DFT (r2SCAN) gives CaAl2Si2O7(OH)2·H2O in Pnma a nearest-neighbour H–O distance of 0.96 Å, a nearest-neighbour Si–O distance of 1.62 Å, a nearest-neighbour Al–O distance of 1.87 Å and a nearest-neighbour Ca–O distance of 2.38 Å.
r2SCAN+rVV10 gives La4P3S in Cmmm a nearest-neighbour La–P distance of 2.98 Å and a nearest-neighbour La–S distance of 3.02 Å.
DFT (r2SCAN) predicts that Sr2ZrSnO6 in P21/c has a nearest-neighbour Sn–O distance of 2.06 Å, a nearest-neighbour Zr–O distance of 2.09 Å and a nearest-neighbour Sr–O distance of 2.53 Å.
DFT (r2SCAN) predicts that AuCs$_3$F$_6$ in P4/mnc, #128 has a nearest-neighbour Au–F distance of 1.93 Å and a nearest-neighbour Cs–F distance of 2.86 Å.
DFT (r2SCAN) gives Ca4MgCu in F-43m a nearest-neighbour Ca–Cu distance of 2.99 Å, a nearest-neighbour Mg–Mg distance of 3.19 Å and a nearest-neighbour Ca–Mg distance of 3.57 Å.
DFT (r2SCAN) gives RhMg$_3$Sc$_4$ in P4/mmm, #123 a nearest-neighbour Sc–Rh distance of 2.80 Å and a nearest-neighbour Sc–Mg distance of 3.12 Å.
DFT (r2SCAN) gives ZnSr$_2$Ge$_3$ in Fmmm, #69 a nearest-neighbour Zn–Ge distance of 2.40 Å and a nearest-neighbour Sr–Ge distance of 3.35 Å.
r2SCAN+U gives CrPtO$_2$ in R$\bar{3}$m, #166 a nearest-neighbour Cr–O distance of 1.97 Å and a nearest-neighbour Pt–O distance of 2.01 Å.
DFT (r2SCAN) predicts that Ag$_2$LaBa in P2$_1$/m, #11 has a nearest-neighbour Ag–Ag distance of 2.92 Å, a nearest-neighbour La–Ag distance of 3.21 Å and a nearest-neighbour Ba–Ag distance of 3.29 Å.
r2SCAN+rVV10 gives Y$_4$AsTe$_3$ in Cmmm, #65 a nearest-neighbour Y–As distance of 2.83 Å and a nearest-neighbour Y–Te distance of 3.04 Å.
DFT (r2SCAN) predicts that MnTaHf in I4mm, #107 has a nearest-neighbour Ta–Mn distance of 2.62 Å and a nearest-neighbour Hf–Mn distance of 2.76 Å.
DFT (r2SCAN) predicts that Pd$_4$Sc$_3$Ge$_2$Si$_2$ in Immm, #71 has a nearest-neighbour Pd–Si distance of 2.47 Å, a nearest-neighbour Pd–Ge distance of 2.50 Å, a nearest-neighbour Sc–Ge distance of 2.88 Å and a nearest-neighbour Sc–Si distance of 2.88 Å.
DFT (r2SCAN) gives CaNi2Al3 in P6/mmm a nearest-neighbour Ni–Al distance of 2.49 Å and a nearest-neighbour Ca–Ni distance of 3.09 Å.
r2SCAN+rVV10 predicts that C20H17NO2 in P1 has a nearest-neighbour C–H distance of 1.08 Å, a nearest-neighbour C–N distance of 1.29 Å, a nearest-neighbour C–C distance of 1.36 Å and a nearest-neighbour C–O distance of 1.36 Å.
DFT (r2SCAN) predicts that Dy4PdGa12 in Im-3m has a nearest-neighbour Pd–Ga distance of 2.54 Å, a nearest-neighbour Ga–Ga distance of 2.75 Å and a nearest-neighbour Dy–Ga distance of 3.02 Å.
DFT (r2SCAN) predicts that Mn6Ni16Si7 in Fm-3m has a nearest-neighbour Ni–Si distance of 2.25 Å and a nearest-neighbour Mn–Ni distance of 2.62 Å.